Calculated properties

the (100) ThAsS surface (P4/nmm) (7.9 Å thin film) was studied in HSEsol, where its calculated band gap equals 0.76 eV.